Simulation summary

Calculations on an Ir-on-Co substitution (IrCo) (site 1 of 2) in G-phase Ti<sub>6</sub>Co<sub>7</sub>Al<sub>16</sub> (1 in 7) with PBEsol yield a lattice constant a of 11.73 Å, a mean distance from the doped site to its 8 nearest neighbours of 2.478 Å and a change in volume per atom of 1.860 %.
With PBEsol, we obtain for a Ba-on-Rb substitution (BaRb) (7-fold site) in monoclinic Rb<sub>2</sub>LiAsO<sub>4</sub> (P2<sub>1</sub>, No. 4) (1 in 8) (remark: doubtful: it relaxed to a cell whose proportions differ from the given one's by over 8%) a substitution energy of -0.3 eV.